{"formula": "MgAgInSn", "sg": "#156", "xc": "DFT (r2SCAN)", "mean atomic volume [Å^3/atom]": 24.5}
{"formula": "TaNb3C2N2", "sg": "P-6m2", "xc": "DFT-PBEsol", "minimum optical phonon frequency ω_min at the Γ point (imaginary modes negative) [cm-1]": 100.2, "phonon-limited in-plane resistivity ρab at room temperature [μΩ cm]": 32.34, "phonon resistivity ρph parallel to c at room temperature [μΩ cm]": 31.34, "dimensionless electron–phonon coupling λel-ph": 0.600, "electronic mean free path at room temperature [nm]": 4.242}
{"formula": "K₂ThAu₂Te₄", "sg": "#12", "xc": "DFT (r2SCAN)", "ΔHf [eV/atom]": -1.02}
{"formula": "HgHfF₆", "sg": "#148", "xc": "DFT (r2SCAN)", "remark": "doubtful: it relaxed to a cell whose proportions differ from the given one's by over 8%", "orientationally averaged effective hole mass (harmonic average) [m₀]": 1.647, "G_Hill [GPa]": 9.48, "polycrystalline Young's modulus (Hill) [GPa]": 22.08, "C11 [GPa]": 19.57, "C12 [GPa]": -1.67}
{"formula": "PbGeP2", "sg": "I-42d", "xc": "r2SCAN+SOC", "D(E) averaged from about 0.2 eV below to about 0.2 eV above EF [states/eV per atom]": 0.034}
{"formula": "Hf₂Pd₃PtAu₂", "sg": "#21", "xc": "DFT (r2SCAN)", "mean atomic volume [Å^3/atom]": 16.5}
{"formula": "CoNi", "sg": "#166", "xc": "HISS", "mean atomic volume [Å^3/atom]": 12.0}
{"formula": "GaSnSe3", "sg": "P-31m", "case": "+1.5% biaxial strain in the (0001) plane, other dimensions held", "xc": "rVV10", "minimum optical phonon frequency ω_min at the Γ point (imaginary modes negative) [cm-1]": 30.44}
{"formula": "V7Re", "sg": "I4/mmm", "xc": "PET-OMat-S (machine-learned potential)", "G_Hill [GPa]": 30.22, "polycrystalline Young's modulus (Hill) [GPa]": 86.15, "C11 [GPa]": 232.0, "C12 [GPa]": 199.9, "C13 [GPa]": 147.5, "C33 [GPa]": 282.5}
{"formula": "ScGe₂TaO₆", "sg": "#38", "xc": "DFT-PBEsol", "mean atomic volume [Å^3/atom]": 13.2}
{"formula": "C15 TaV₂", "sg": "#227", "xc": "r2SCAN+SOC", "D(E) averaged from about 0.2 eV below to about 0.2 eV above EF [states/eV per atom]": 1.333}
{"formula": "CuPt3Al8", "sg": "Pm-3m", "xc": "EAM (force field)", "mean atomic volume [Å^3/atom]": 16.7}